Computed values

[vdW-DF2] ordered Ge₀.₅Si₂.₅N₄ [Pm] (remark: doubtful: it includes the strain energy of another functional's geometry): ΔHf = -0.92 eV atom⁻¹
[revPBE] HfWO5 [I4mm]: ΔHf = -2.49 eV atom⁻¹
[SevenNet-0 (machine-learned potential)] cubic double perovskite Ba₂YRuO₆: ΔHf = -2.47 eV atom⁻¹
[r2SCAN meta-GGA] Ca6MgTl [R-3m]: ΔHf = -0.11 eV atom⁻¹
[PET-OMAD-S (machine-learned potential)] Mg₃Zn₃S₅Te [P3m1]: ΔHf = -1.01 eV atom⁻¹
[PET-OMAD-S (machine-learned potential)] Zr₄InAlN₂ [P6̄m2]: ΔHf = -1.23 eV atom⁻¹
[SCAN] SnGe₂SiO₈ [P2] (remark: doubtful: it includes the strain energy of another functional's geometry): ΔHf = -2.06 eV atom⁻¹
[BLYP+D3] Mg₂ZnO₃ [P6̄m2] (remark: doubtful: it includes the strain energy of another functional's geometry): ΔHf = -2.58 eV atom⁻¹
[PET-OMat-S (machine-learned potential)] ordered ReS₁.₅Te₀.₅ [P3m1] (remark: doubtful: it includes the strain energy of another functional's geometry): ΔHf = -0.13 eV atom⁻¹
[DFT (PBE)] LaBiAl₂O₆ [R32]: ΔHf = -2.65 eV atom⁻¹
[PBEsol+D3(BJ)] InGaAl₂O₆ [R32], ordered, space group R32, 100% unlike pairs (remark: doubtful: it includes the strain energy of another functional's geometry): ΔHf = -2.42 eV atom⁻¹
[DFT (PBE)] CaYGaO₄ [I4mm]: ΔHf = -2.70 eV atom⁻¹
[PET-OMat-S (machine-learned potential)] Zn₅S₂Se₂Te [R3m]: ΔHf = -0.67 eV atom⁻¹
[vdW-DF-cx] AuAlO₂ [P4/mmm]: ΔHf = -1.19 eV atom⁻¹
[r2SCAN+D3(BJ)] Ta2WGe3 [Cmcm] (remark: doubtful: it includes the strain energy of another functional's geometry): ΔHf = 0.34 eV atom⁻¹
[SevenNet-l3i5 (machine-learned potential)] Hf₂CN [Cm]: ΔHf = -1.46 eV atom⁻¹
[r2SCAN meta-GGA] NbVSe₅ [Cm] (remark: doubtful: it includes the strain energy of another functional's geometry): ΔHf = -0.45 eV atom⁻¹
[PBE+U] Rb₂Li₃CrO₄ [Ibam]: ΔHf = -1.92 eV atom⁻¹
[WC] μ-Nb₇Fe₆ (remark: doubtful: it includes the strain energy of another functional's geometry): ΔHf = -0.15 eV atom⁻¹
[MACE-MPA-0 (machine-learned potential)] GaIn2P2As [P3m1]: ΔHf = -0.28 eV atom⁻¹
[r2SCAN meta-GGA] ordered Hf₀.₇₅Ti₀.₂₅O₂ [P4̄m2] (remark: doubtful: it includes the strain energy of another functional's geometry): ΔHf = -3.69 eV atom⁻¹
[optB86b-vdW] NbW2MoTe8 [Pmm2] (remark: doubtful: it includes the strain energy of another functional's geometry): ΔHf = -0.19 eV atom⁻¹
[PET-OMAD-S (machine-learned potential)] TiSnS₃Se [P3m1] (remark: doubtful: it includes the strain energy of another functional's geometry): ΔHf = -0.82 eV atom⁻¹
[MACE-MPA-0 (machine-learned potential)] ZnSc₂PbO₆ [P6̄m2]: ΔHf = -2.24 eV atom⁻¹